Simulation summary

When wurtzite Zn0.67Mg0.33O:Ge with 2.08% cation-site substitution and 2.08% of cation sites vacant for charge compensation (zero stress, one Zn30Mg16GeO48 special quasirandom structure (SQS), single-domain) is calculated with DFT-r2SCAN (remark: the same calculation in r2SCAN+rVV10 missed its lab check), the piezoelectric charge constant d33 is 14.9 pm/V, the piezoelectric charge constant d31 is -6.5 pm/V, the piezoelectric charge constant d15 is -10.2 pm/V and the d33,f (clamped film, along c) is 7.68 pm/V.

When polar orthorhombic HfO2 whose cation sites are 6.25% Gd and 6.25% Sc, with 3.12% of the O sites vacant to compensate (at zero stress, single quasirandom Hf28Gd2Sc2O62 supercell without domain walls, tensor axes: 1 long axis, 3 along P (P = 0 in fluorite)) is calculated with DFT (LDA) (remark: not checked against measurements), the piezoelectric charge constant d33 is -2.4 pm/V, the piezoelectric charge constant d31 is 0.2 pm/V, the piezoelectric charge constant d32 is -2.3 pm/V, the piezoelectric charge constant d15 is 0.2 pm/V, the piezoelectric charge constant d24 is 8.5 pm/V and the d33,f (clamped film, along c) is -3.12 pm/V.

When ZnO (wurtzite, [V_O] = 2.08% of O sites, uncompensated) (no external stress, supercell composition Zn48O47, one polar domain) is calculated with r2SCAN+rVV10 (remark: not checked against measurements; may be wrong, to judge by measurements), the piezoelectric charge constant d33 is 12.0 pm/V, the piezoelectric charge constant d31 is -6.0 pm/V, the piezoelectric charge constant d15 is -13.4 pm/V and the d33,f (clamped film, along c) is 5.85 pm/V.

We ran DFT-PBEsol on Zn0.67Mg0.33O (wurtzite, [V_O] = 4.17% of O sites, uncompensated) (zero stress, one Zn32Mg16O46 special quasirandom structure (SQS), single-domain) (remark: the same calculation in r2SCAN+rVV10 missed its lab check) and found that its piezoelectric charge constant d33 is 15.1 pm/V, its piezoelectric charge constant d31 is -6.6 pm/V, its piezoelectric charge constant d15 is -9.3 pm/V and its d33,f (clamped film, along c) is 7.95 pm/V.

When Zn-Mo co-doped wurtzite AlN with 6.25% Zn and 2.08% Mo on the cation sites (zero stress, one Al44Zn3MoN48 special quasirandom structure (SQS), single-domain) is calculated with DFT-PBEsol (remark: the same calculation in r2SCAN+rVV10 missed its lab check), the piezoelectric charge constant d33 is 6.9 pm/V, the piezoelectric charge constant d31 is -2.8 pm/V, the piezoelectric charge constant d15 is -3.1 pm/V and the d33,f (clamped film, along c) is 5.07 pm/V.

When silicon-doped Hf0.5Zr0.5O2 in the polar Pca2_1 phase, Si on 6.25% of cation sites (at zero stress, single quasirandom Hf15Zr15Si2O64 supercell without domain walls, tensor axes: 1 long axis, 3 along P (P = 0 in fluorite)) is calculated with DFT-r2SCAN (remark: not checked against measurements; uncertain, as one strain is very soft), the piezoelectric charge constant d33 is -22.6 pm/V, the piezoelectric charge constant d31 is -37.6 pm/V, the piezoelectric charge constant d32 is 8.2 pm/V, the piezoelectric charge constant d15 is -625.1 pm/V and the piezoelectric charge constant d24 is 16.6 pm/V.

When cerium-doped HfO2 in the polar Pca2_1 phase, Ce on 37.5% of cation sites (at zero stress, single quasirandom Hf20Ce12O64 supercell without domain walls, tensor axes: 1 long axis, 3 along P (P = 0 in fluorite)) is calculated with r2SCAN+rVV10 (remark: not checked against measurements; the polar phase is strongly distorted; functionals disagree widely), the piezoelectric charge constant d33 is -1.5 pm/V and the d33,f (clamped film, along c) is 2.47 pm/V.

We ran DFT (LDA) on Be-Sn co-doped wurtzite AlN with 4.17% Be and 4.17% Sn on the cation sites (zero stress, one Al44Be2Sn2N48 special quasirandom structure (SQS), single-domain) (remark: the same calculation in r2SCAN+rVV10 missed its lab check) and found that its piezoelectric charge constant d33 is 6.0 pm/V, its piezoelectric charge constant d31 is -2.5 pm/V, its piezoelectric charge constant d15 is -3.2 pm/V and its d33,f (clamped film, along c) is 4.50 pm/V.

When wurtzite Al0.67Sc0.33N:Hf with 6.25% cation-site substitution and 2.08% of cation sites vacant for charge compensation (zero stress, one Al28Sc16Hf3N48 special quasirandom structure (SQS), single-domain) is calculated with r2SCAN+rVV10 (remark: this method missed its lab check), the piezoelectric charge constant d33 is 27.7 pm/V, the piezoelectric charge constant d31 is -9.8 pm/V, the piezoelectric charge constant d15 is -2.0 pm/V and the d33,f (clamped film, along c) is 14.22 pm/V.

We ran DFT-r2SCAN on polar orthorhombic (Pca21) ZrO2 with Ba on 3.12% of the cation sites and compensating vacancies on 1.56% of the O sites (stress-free, one quasi-random Zr31BaO63 cell, single domain, axis 1 the long one and 3 along the polarization as counted from fluorite) (remark: not checked against measurements) and found that its piezoelectric charge constant d33 is -1.7 pm/V, its piezoelectric charge constant d31 is -3.8 pm/V, its piezoelectric charge constant d32 is -4.0 pm/V, its piezoelectric charge constant d15 is -4.3 pm/V, its piezoelectric charge constant d24 is 7.8 pm/V and its d33,f (clamped film, along c) is -3.99 pm/V.

We ran DFT-PBEsol on polar orthorhombic (Pca21) HfO2 with Mn on 3.12% of the cation sites and compensating vacancies on 1.56% of the O sites (stress-free, one quasi-random Hf31MnO63 cell, single domain, axis 1 the long one and 3 along the polarization as counted from fluorite) (remark: not checked against measurements) and found that its piezoelectric charge constant d33 is -1.7 pm/V, its piezoelectric charge constant d31 is -2.5 pm/V, its piezoelectric charge constant d32 is -2.1 pm/V, its piezoelectric charge constant d15 is -2.6 pm/V, its piezoelectric charge constant d24 is 7.6 pm/V and its d33,f (clamped film, along c) is -3.22 pm/V.

We ran DFT (LDA) on Sr-Ti co-doped wurtzite AlN with 8.33% Sr and 8.33% Ti on the cation sites (zero stress, one Al40Sr4Ti4N48 special quasirandom structure (SQS), single-domain) (remark: the same calculation in r2SCAN+rVV10 missed its lab check) and found that its piezoelectric charge constant d33 is 8.6 pm/V, its piezoelectric charge constant d31 is -3.4 pm/V, its piezoelectric charge constant d15 is -4.3 pm/V and its d33,f (clamped film, along c) is 5.80 pm/V.

We ran DFT-HSE06 on GaN (wurtzite), Sc content 12.5% of cation sites (zero stress, one Ga42Sc6N48 special quasirandom structure (SQS), single-domain) (remark: the same calculation in r2SCAN+rVV10 missed its lab check) and found that its piezoelectric charge constant d33 is 4.5 pm/V, its piezoelectric charge constant d31 is -2.0 pm/V, its piezoelectric charge constant d15 is -3.1 pm/V and its d33,f (clamped film, along c) is 3.17 pm/V.

When Hf0.5Zr0.5O2 in the polar orthorhombic (Pca2₁) phase with anion-site N (9.38%) and compensating vacancies on 4.69% of the O sites (at zero stress, single quasirandom Hf16Zr16O55N6 supercell without domain walls, tensor axes: 1 long axis, 3 along P (P = 0 in fluorite)) is calculated with DFT-r2SCAN (remark: not checked against measurements; a more distorted form of the stress-free polar phase is lower), the piezoelectric charge constant d33 is -1.0 pm/V, the piezoelectric charge constant d31 is -0.7 pm/V, the piezoelectric charge constant d32 is -1.7 pm/V, the piezoelectric charge constant d15 is -0.2 pm/V, the piezoelectric charge constant d24 is 8.0 pm/V and the d33,f (clamped film, along c) is -1.76 pm/V.

We ran DFT-PBEsol on AlN (wurtzite), Lu content 41.7% of cation sites (zero stress, one Al28Lu20N48 special quasirandom structure (SQS), single-domain) (remark: the same calculation in r2SCAN+rVV10 missed its lab check) and found that its piezoelectric charge constant d33 is 29.6 pm/V, its piezoelectric charge constant d31 is -11.7 pm/V, its piezoelectric charge constant d15 is -3.6 pm/V and its d33,f (clamped film, along c) is 13.20 pm/V.

When the polar Pca2₁ phase of HfO2 with 3.12 cat.% La and 3.12 cat.% Ta (at zero stress, single quasirandom Hf30LaTaO64 supercell without domain walls, tensor axes: 1 long axis, 3 along P (P = 0 in fluorite)) is calculated with DFT-r2SCAN (remark: not checked against measurements), the piezoelectric charge constant d33 is -1.8 pm/V, the piezoelectric charge constant d31 is -4.8 pm/V, the piezoelectric charge constant d32 is -1.4 pm/V, the piezoelectric charge constant d15 is -3.6 pm/V, the piezoelectric charge constant d24 is 7.0 pm/V and the d33,f (clamped film, along c) is -3.54 pm/V.

We ran r2SCAN+rVV10 on Pca2₁ ZrO2 with 6.25% Be on cation sites, compensated by vacancies on 3.12% of O sites (at zero stress, single quasirandom Zr30Be2O62 supercell without domain walls, tensor axes: 1 long axis, 3 along P (P = 0 in fluorite)) (remark: not checked against measurements) and found that its piezoelectric charge constant d33 is -1.3 pm/V, its piezoelectric charge constant d31 is -2.0 pm/V, its piezoelectric charge constant d32 is -2.5 pm/V, its piezoelectric charge constant d15 is -2.2 pm/V, its piezoelectric charge constant d24 is 8.1 pm/V and its d33,f (clamped film, along c) is -2.72 pm/V.

We ran DFT-PBEsol on polar orthorhombic (Pca21) ZrO2 with La on 6.25% of the cation sites, Ti on 3.12% of the cation sites and compensating vacancies on 1.56% of the O sites (stress-free, one quasi-random Zr29La2TiO63 cell, single domain, axis 1 the long one and 3 along the polarization as counted from fluorite) (remark: not checked against measurements) and found that its piezoelectric charge constant d33 is -2.8 pm/V, its piezoelectric charge constant d31 is -2.9 pm/V, its piezoelectric charge constant d32 is -3.5 pm/V, its piezoelectric charge constant d15 is -4.4 pm/V, its piezoelectric charge constant d24 is 10.5 pm/V and its d33,f (clamped film, along c) is -4.92 pm/V.

We ran r2SCAN+rVV10 on hexagonal wurtzite AlN containing scandium on 16.7% of cation sites, arranged as whole columns along [0001] (no external stress, supercell composition Al40Sc8N48, one polar domain) and found that its piezoelectric charge constant d33 is 9.7 pm/V, its piezoelectric charge constant d31 is -3.7 pm/V, its piezoelectric charge constant d15 is -2.6 pm/V and its d33,f (clamped film, along c) is 6.70 pm/V.

When the polar Pca2₁ phase of HfO2 with 3.12 cat.% Gd and 3.12 cat.% Ta (at zero stress, single quasirandom Hf30GdTaO64 supercell without domain walls, tensor axes: 1 long axis, 3 along P (P = 0 in fluorite)) is calculated with r2SCAN+rVV10 (remark: not checked against measurements), the piezoelectric charge constant d33 is -2.2 pm/V, the piezoelectric charge constant d31 is -2.8 pm/V, the piezoelectric charge constant d32 is -1.8 pm/V, the piezoelectric charge constant d15 is -2.4 pm/V, the piezoelectric charge constant d24 is 6.8 pm/V and the d33,f (clamped film, along c) is -3.66 pm/V.

When polar o-phase (Pca21) HfO2 containing uncompensated O vacancies at a site concentration of 1.56% (σ = 0, Hf32O63 simulation cell, monodomain, direction 1 = longest axis, direction 3 = +P defined from the fluorite structure) is calculated with DFT-PBEsol (remark: not checked against measurements), the piezoelectric charge constant d33 is -2.6 pm/V, the piezoelectric charge constant d31 is -2.2 pm/V, the piezoelectric charge constant d32 is -1.8 pm/V, the piezoelectric charge constant d15 is -2.3 pm/V, the piezoelectric charge constant d24 is 7.5 pm/V and the d33,f (clamped film, along c) is -3.88 pm/V.

When polar o-ZrO2 co-doped with cation-site Gd (3.12%) and anion-site F (1.56%) (at zero stress, single quasirandom Zr31GdO63F supercell without domain walls, tensor axes: 1 long axis, 3 along P (P = 0 in fluorite)) is calculated with DFT (LDA) (remark: not checked against measurements), the piezoelectric charge constant d33 is -3.5 pm/V, the piezoelectric charge constant d31 is -0.6 pm/V, the piezoelectric charge constant d32 is -2.9 pm/V, the piezoelectric charge constant d15 is -2.0 pm/V, the piezoelectric charge constant d24 is 9.1 pm/V and the d33,f (clamped film, along c) is -4.75 pm/V.

When Pca2₁ HfO2 with 18.8% Er on cation sites, compensated by vacancies on 4.69% of O sites (at zero stress, single quasirandom Hf26Er6O61 supercell without domain walls, tensor axes: 1 long axis, 3 along P (P = 0 in fluorite)) is calculated with r2SCAN+rVV10 (remark: not checked against measurements; the polar phase is strongly distorted; functionals disagree widely), the piezoelectric charge constant d33 is -1.0 pm/V and the d33,f (clamped film, along c) is -0.06 pm/V.

When polar orthorhombic (Pca21) Hf0.5Zr0.5O2 with N on 1.56% of the anion sites and F on 1.56% of the anion sites (stress-free, one quasi-random Hf16Zr16O62NF cell, single domain, axis 1 the long one and 3 along the polarization as counted from fluorite) is calculated with r2SCAN+rVV10 (remark: not checked against measurements), the piezoelectric charge constant d33 is -2.0 pm/V, the piezoelectric charge constant d31 is -2.4 pm/V, the piezoelectric charge constant d32 is -2.4 pm/V, the piezoelectric charge constant d15 is -2.6 pm/V, the piezoelectric charge constant d24 is 7.1 pm/V and the d33,f (clamped film, along c) is -3.47 pm/V.

When polar orthorhombic (Pca21) ZrO2 with Y on 6.25% of the cation sites, compensating vacancies on 1.56% of the O sites and uncompensated vacancies on 3.12% of the O sites (stress-free, one quasi-random Zr30Y2O61 cell, single domain, axis 1 the long one and 3 along the polarization as counted from fluorite) is calculated with r2SCAN+rVV10 (remark: not checked against measurements), the piezoelectric charge constant d33 is -3.8 pm/V, the piezoelectric charge constant d31 is -0.6 pm/V, the piezoelectric charge constant d32 is -2.9 pm/V, the piezoelectric charge constant d15 is -1.5 pm/V, the piezoelectric charge constant d24 is 8.9 pm/V and the d33,f (clamped film, along c) is -4.96 pm/V.

When polar orthorhombic Hf0.5Zr0.5O2 whose cation sites are 6.25% La and 6.25% Al, with 3.12% of the O sites vacant to compensate (at zero stress, single quasirandom Hf14Zr14La2Al2O62 supercell without domain walls, tensor axes: 1 long axis, 3 along P (P = 0 in fluorite)) is calculated with DFT (LDA) (remark: not checked against measurements; the polar phase is strongly distorted), the piezoelectric charge constant d33 is -6.8 pm/V, the piezoelectric charge constant d31 is 34.3 pm/V, the piezoelectric charge constant d32 is -24.4 pm/V, the piezoelectric charge constant d15 is 3.1 pm/V, the piezoelectric charge constant d24 is 22.0 pm/V and the d33,f (clamped film, along c) is -4.94 pm/V.

When the polar Pca2₁ phase of ZrO2 with 12.5 cat.% Ga and 12.5 cat.% Ta (at zero stress, single quasirandom Zr24Ga4Ta4O64 supercell without domain walls, tensor axes: 1 long axis, 3 along P (P = 0 in fluorite)) is calculated with r2SCAN+rVV10 (remark: not checked against measurements; linear only in small strains; functionals disagree widely), the piezoelectric charge constant d33 is -7.6 pm/V and the d33,f (clamped film, along c) is -12.55 pm/V.

When Al0.83Sc0.17N (wurtzite), Y content 2.08% of cation sites (zero stress, one Al39Sc8YN48 special quasirandom structure (SQS), single-domain) is calculated with DFT-r2SCAN (remark: the same calculation in r2SCAN+rVV10 missed its lab check), the piezoelectric charge constant d33 is 10.2 pm/V, the piezoelectric charge constant d31 is -4.0 pm/V, the piezoelectric charge constant d15 is -2.9 pm/V and the d33,f (clamped film, along c) is 6.71 pm/V.

When Pca2₁ ZrO2 with 3.12% Zn on cation sites, compensated by vacancies on 1.56% of O sites (at zero stress, single quasirandom Zr31ZnO63 supercell without domain walls, tensor axes: 1 long axis, 3 along P (P = 0 in fluorite)) is calculated with r2SCAN+rVV10 (remark: not checked against measurements), the piezoelectric charge constant d33 is -2.2 pm/V, the piezoelectric charge constant d31 is -2.6 pm/V, the piezoelectric charge constant d32 is -3.6 pm/V, the piezoelectric charge constant d15 is -2.8 pm/V, the piezoelectric charge constant d24 is 8.6 pm/V and the d33,f (clamped film, along c) is -4.11 pm/V.

When Ga0.75Sc0.25N (wurtzite), Al content 8.33% of cation sites (zero stress, one Ga32Sc12Al4N48 special quasirandom structure (SQS), single-domain) is calculated with DFT-r2SCAN (remark: the same calculation in r2SCAN+rVV10 missed its lab check), the piezoelectric charge constant d33 is 8.7 pm/V, the piezoelectric charge constant d31 is -3.5 pm/V, the piezoelectric charge constant d15 is -3.0 pm/V and the d33,f (clamped film, along c) is 5.66 pm/V.

When polar orthorhombic (Pca21) ZrO2 with Ce on 12.5% of the cation sites, with the dopants filling adjacent cation planes in turn, normal to the polar phase's b axis (stress-free, Zr28Ce4O64 cell, single domain, axis 1 the long one and 3 along the polarization as counted from fluorite) is calculated with DFT-r2SCAN (remark: not checked against measurements), the piezoelectric charge constant d33 is -2.9 pm/V, the piezoelectric charge constant d31 is -3.4 pm/V, the piezoelectric charge constant d32 is -2.3 pm/V, the piezoelectric charge constant d15 is -3.1 pm/V, the piezoelectric charge constant d24 is 9.6 pm/V and the d33,f (clamped film, along c) is -4.63 pm/V.

We ran DFT-HSE06 on wurtzite GaN with Zn on 8.33% of the cation sites and Sn on 8.33% of the cation sites (stress-free, one quasi-random Ga40Zn4Sn4N48 cell, single domain) (remark: the same calculation in r2SCAN+rVV10 missed its lab check) and found that its piezoelectric charge constant d33 is 3.3 pm/V, its piezoelectric charge constant d31 is -1.6 pm/V, its piezoelectric charge constant d15 is -3.4 pm/V and its d33,f (clamped film, along c) is 2.42 pm/V.